rhombohedral Al1 Ca1 Cu2 [R-3m] was studied in DFT (PBEsol), where its formation energy equals -0.24 eV per atom.
Within PET-OMat-S (machine-learned potential), ZrGa [Cmcm] is found to have a formation energy of -0.62 eV per atom.